Relaxed structures from a DFT study of Ti on Hf's site next to interstitial H in HfZrO4 (Pc); polar orthorhombic phase, Hf and Zr in alternate (001) planes

They can include metastable forms, forms that only their symmetry keeps from distorting, and reference structures, such as a clean host or a free molecule. Many lattices were held, and may come from another functional. Learned potentials proposed many of the starting structures, and made any amorphous part.

A supercell with the defect (1 H, 23 Hf, 96 O, 1 Ti and 24 Zr atoms, net moment 1 μB), relaxed in HSE06:
145
Lattice="-5.2731 -10.1022 5.0861 -5.25 5.0511 -10.1482 5.2808 -5.0511 -10.1641" pbc="T T T"
Zr -0.131 -1.2 -17.749
O -1.358 -4.85 -16.474
O -1.395 0.183 -16.487
O -0.694 -2.185 -15.938
Hf 0.201 -3.879 -15.231
Hf -2.433 -1.175 -15.218
Ti -2.34 -6.098 -15.132
O -3.816 -5.23 -13.951
O -3.812 -0.171 -13.964
O -1.178 0.189 -13.963
O -1.177 -4.817 -13.93
O -4.565 -7.948 -13.397
O -1.921 -7.2 -13.422
O -4.54 -2.865 -13.427
O 0.727 -2.862 -13.427
O -1.92 -2.159 -13.413
Zr -2.774 -8.89 -12.665
Zr -5.383 -6.23 -12.697
Zr -0.153 -6.234 -12.693
Zr -2.772 -3.871 -12.693
Zr 2.486 -3.864 -12.69
Zr -0.142 -1.183 -12.687
Zr -2.777 1.187 -12.686
O -4.03 -10.28 -11.408
O -1.399 -9.924 -11.415
O -4.028 -5.229 -11.402
O 1.225 -5.234 -11.414
O -1.4 -4.867 -11.398
O 3.847 -4.879 -11.402
O -4.031 -0.177 -11.407
O -1.401 0.193 -11.404
O -3.343 -7.902 -10.86
O -5.972 -7.252 -10.869
O -0.714 -7.255 -10.88
O 1.934 -2.854 -10.877
O -3.344 -2.849 -10.866
O -5.976 -2.2 -10.877
O -0.705 -2.194 -10.871
O -3.357 2.212 -10.881
Hf 0.195 -8.927 -10.154
Hf 0.19 -3.878 -10.151
Hf -2.439 -11.28 -10.145
Hf -5.075 -8.928 -10.144
Hf -2.436 -6.222 -10.141
Hf 2.811 -6.249 -10.142
Hf -5.061 -3.866 -10.146
Hf -2.439 -1.175 -10.145
Hf -5.077 1.165 -10.133
O -3.817 -10.277 -8.886
O -1.185 -9.92 -8.894
O -3.821 -5.231 -8.885
O 1.447 -5.23 -8.89
O -6.46 -4.876 -8.895
O -1.182 -4.876 -8.881
O 4.073 -4.891 -8.886
O -3.815 -0.174 -8.886
O -6.453 0.161 -8.87
O -1.181 0.179 -8.885
O 0.717 -7.922 -8.363
O 0.714 -2.87 -8.355
O -7.185 -2.201 -8.357
O -1.912 -12.285 -8.35
O -4.557 -7.919 -8.341
O -7.191 -7.223 -8.343
O -1.923 -7.231 -8.345
O 3.346 -7.243 -8.346
O -4.556 -2.876 -8.335
O -1.921 -2.179 -8.348
O -4.549 2.18 -8.344
Zr -8.039 -3.911 -7.71
Zr -0.134 -11.273 -7.615
Zr -2.777 -8.921 -7.605
Zr 2.488 -8.946 -7.591
Zr -0.145 -6.251 -7.6
Zr -5.411 -6.244 -7.601
Zr -2.778 -3.866 -7.607
Zr 2.479 -3.869 -7.613
Zr -5.432 -1.2 -7.56
Zr -0.143 -1.188 -7.613
Zr -2.781 1.178 -7.607
O 1.22 -10.261 -6.363
O -4.042 -10.279 -6.329
O -1.409 -9.94 -6.34
O -9.319 -5.177 -6.334
O -4.048 -5.227 -6.332
O 1.219 -5.229 -6.334
O -1.412 -4.874 -6.327
O -6.71 -4.84 -6.328
O -4.021 -0.185 -6.328
O -1.398 0.188 -6.328
O -0.669 -12.309 -5.793
O -3.355 -7.904 -5.796
O 1.919 -7.894 -5.801
O -0.72 -7.264 -5.798
O -5.985 -7.235 -5.789
O 1.91 -2.857 -5.811
O -3.339 -2.849 -5.791
O -5.988 -2.199 -5.771
O -0.717 -2.196 -5.8
O -3.351 2.2 -5.801
O -8.539 -2.841 -5.708
H -7.764 -3.313 -5.364
Hf -2.442 -11.28 -5.068
Hf -5.079 -8.924 -5.064
Hf 0.209 -8.948 -5.076
Hf -7.719 -6.235 -5.058
Hf -2.444 -6.235 -5.068
Hf -5.056 -3.854 -5.062
Hf 0.177 -3.876 -5.071
Hf -2.442 -1.17 -5.065
Hf 0.124 -14.006 -5.039
O -3.82 -10.279 -3.817
O -1.193 -9.924 -3.819
O -9.087 -5.218 -3.81
O -3.825 -5.231 -3.809
O -1.192 -4.875 -3.809
O -6.466 -4.848 -3.814
O -3.831 -0.178 -3.809
O -1.191 0.179 -3.801
O -1.922 -12.291 -3.281
O -4.561 -7.919 -3.263
O -7.194 -7.226 -3.271
O -1.93 -7.228 -3.266
O -4.553 -2.87 -3.263
O 0.699 -2.869 -3.273
O -1.927 -2.179 -3.267
Zr -2.782 -8.918 -2.529
Zr -5.426 -6.227 -2.533
Zr -0.148 -6.241 -2.534
Zr -2.784 -3.871 -2.53
Zr -0.161 -1.19 -2.518
O -4.046 -10.281 -1.265
O -1.408 -9.925 -1.265
O -4.045 -5.238 -1.258
O -1.41 -4.866 -1.25
O -3.355 -7.919 -0.697
O -5.987 -7.248 -0.715
O -3.357 -2.863 -0.72
O -0.724 -2.198 -0.71
Hf -2.444 -11.297 -0.019
Hf -5.098 -8.927 0.004
Hf -2.45 -6.229 0.005
O -3.843 -10.306 1.239
O -3.835 -5.242 1.26
O -4.554 -7.936 1.835
